Compound; Theory; r(N···C) of the scissile bond in the transition structure [Å]; Magnitude of the imaginary frequency at the transition state in the rigid-slab approximation [cm⁻¹]; net adsorbate charge at the transition state from Bader analysis [e]; ΔE_ZPE‡ for the forward reaction [eV]
the reaction CH2NCH2* → CH2N* + CH2* on Si-terminated NiSi2(111); rev-vdW-DF2; 2.21; 301; -1.22; -0.12
the reaction CH2CNCH2* → CH2CN* + CH2* on Cu(111); rev-vdW-DF2; 2.10; 381; -0.52; -0.14
the reaction CH3N(CH3)CH2CN(CH3)CH3* → CH3N(CH3)CH2C* + N(CH3)2* on Al/Ni-terminated NiAl(110); rev-vdW-DF2; 2.24; 68; -1.36; -0.07
CH3N(C)CCHN(CH2)CH2* decomposition to CH2N(CH2)CHC* + CH3NC* on an Ni-terminated δ-Ni2Si(100) slab with axes labelled so that b < a < c; rev-vdW-DF2; 2.17; 267; -0.81; -0.08